Simulation summary

At the DFT (PBE) level, BaSrTi2O6 in Fm-3m (remark: doubtful: it includes the strain energy of another functional's geometry) shows an E_mix (ref. SrTiO₃ and BaTiO₃, both I4/mcm) of 6.542 meV atom⁻¹.